Calculated properties

Compound, Case, Method, Remark, Result
"a-InGaZnO4 (low density, 4.75 g/cc)", "Ga atom (bonded to 4 O; 3.39 Å from the defect) at interstitial H (charge +1; as a hydroxyl; nearest metals Zn at 2.4 Å, Ga at 2.5 Å, Ga at 2.6 Å, In at 2.8 Å and In at 3.0 Å)", LAK on r²SCAN geometries, such values missed their lab check; a learned potential made the glass; includes a lasting rearrangement of the glass, quadrupole coupling C_Q of ⁷¹Ga 13.7 MHz
pyridine adsorbed on amorphous SiO2 with 2.1 OSiMe3 and 2.1 OH per nm², "molecular adsorption, coverage 0.69 nm⁻²", r²SCAN+rVV10, "not checked against measurements; distant slab atoms move, so it may depend on the cell's size; one small patch, and a learned potential made the glass; the surface is metastable, as it has a lower form", adsorption energy (negative if bound) -0.81 eV
a-Al2O3 slab with 7.2 surface OH per nm², "reaction O-H* + AlMe2(OiPr) → O-AlMe(OiPr)* + CH4 (AlMe2(OiPr) = isopropoxodimethylaluminium) at a full inhibitor layer of aniline (bound by aniline + OH* → C6H6N* + H2O; 4.5 per nm²), less one molecule per cell,, 1.11 nm² surface unit cell", optB88-vdW//r²SCAN+rVV10, not checked against measurements; an unconfirmed saddle; one patch of a glass that a learned potential made; other bonds change too; the slab has a lower form, "transition-state energy (relative to the separated reactants) -0.43 eV; activation barrier (from the adsorbed state) 0.70 eV; shift of the transition-state energy by the inhibitor (inhibited less uninhibited surface, each at its best site) 1.39 eV"
the third transition state in the aqueous cleavage of the Si-O bond of Si(OSiH3)2F-OSiH3 (a cluster model of SiO2) by water (helped by NH4⁺), "3 further explicit waters, etchant at 1 mol/L, associative path; at this point: H transfer", ωB97M-V/SMD//B3LYP-D4, -, Si-O Wiberg bond order (bond to the leaving group) 0.44; intrinsic atomic orbital charge on the central Si 1.90 e; intrinsic atomic orbital charge on the leaving O -0.92 e
"amorphous multicomponent oxide with In, Ga and Zn cations in a mole ratio of 1:1:2", "O vacancy (charge +1; the missing O was bonded to 1 In and 2 Zn; nearest metals Zn at 1.7 Å, Zn at 2.2 Å, In at 2.2 Å, Zn at 2.8 Å and In at 3.2 Å)", HSE06, not checked against measurements; a learned potential made the glass; it may ionize in a larger cell, energy relative to the mean of the two neighbouring charge states (positive if this form is never stable) 0.40 eV
"threefold-coordinated Si atom with one dangling bond and three O neighbours, near the interface between SiO2 and Si0.75Ge0.25(001) strained to the Si lattice", "3.6 Å into the amorphous SiO2 from interface 2, total charge 0, reaction: Si• + H2 → Si-H + H", r²SCAN+rVV10, one path at one site in one model; the same calculation in HSE06 missed its lab check, energy of the initial state relative to the neutral dangling bond alone and H2 in the gas -0.10 eV; energy of the transition state relative to the neutral dangling bond alone and H2 in the gas 0.37 eV; reaction energy from separated reactants to separated products 0.42 eV
SiCl4 adsorbate on the clean (111) surface of rhodium, "molecular adsorption, coverage 1.01 nm⁻²", r²SCAN+rVV10, "this method missed its lab check; at best metastable, as a reacted form is lower in r2SCAN+rVV10", adsorption energy (negative if bound) -0.77 eV
amorphous In2O3, "O atom (neighbours In at 2.11 Å (which has 5 O), In at 2.15 Å (5 O), In at 2.27 Å (6 O), In at 2.36 Å (6 O)), pristine structure from quench run 1, 1 eV line broadening, absolute energy scale set by the measured peak of ZnO", LAK with a full core hole on r²SCAN geometries, such values missed their lab check; a learned potential made the glass, onset of the O K-edge absorption (where the cross-section reaches 0.25 Mb) 531.44 eV; centroid of the O K-edge absorption (over 528 to 548 eV) 538.01 eV; peak energy of the O K-edge absorption (1st of 4 peaks) 533.0 eV; peak energy of the O K-edge absorption (2nd of 4 peaks) 536.4 eV; peak energy of the O K-edge absorption (3rd of 4 peaks) 537.7 eV; peak energy of the O K-edge absorption (4th of 4 peaks) 543.0 eV